Calculations on W diffusion along the Σ5(210)[001] symmetric tilt GB in bcc Mo with DFT-PBEsol (remark: the same calculation in r2SCAN missed its lab check) yield a ΔE_sub of W relative to the most stable W state there of 0.00 eV and a W interstitial(cy) energy relative to the W ground-state configuration there of 2.13 eV.